Simulation summary

[SOGGA11] beta′-MoO3 in P21/c (remark: doubtful): conduction-band effective mass = 0.45 m0
[HLE16] C12H14N4O2 in P21/c, at 1.5 GPa (remark: doubtful): conduction-band effective mass = 3.90 m0
[MS2] BaSrHf2O6 in P4/mmm: conduction-band effective mass = 0.47 m0
[rVV10] As2O3 in R3m, -3% uniaxial strain along [1-100], other dimensions held (remark: doubtful: it relaxed to a cell whose proportions differ from the given one's by over 8%): conduction-band effective mass = 0.44 m0
[M11-L] orthorhombic tridymite (SiO2) in C2221: conduction-band effective mass = 0.73 m0 [experimental value: SiO2 (amorphous): electron mass = 0.5 m_e (film, tunnelling effective mass, thermally grown thin oxide, Fowler-Nordheim tunnelling)]
[MGGAC] LiNbO3-type MgTiO3 in R3c, +2.25% uniaxial strain along [1-100] (remark: doubtful): conduction-band effective mass = 1.93 m0
[DFT-LDA] TiPt2S6 in P-31m: conduction-band effective mass = 1.36 m0
[DFT (PBEsol)] PtN2 in Pa-3, +0.5% uniaxial strain along [001] (remark: doubtful): conduction-band effective mass = 0.69 m0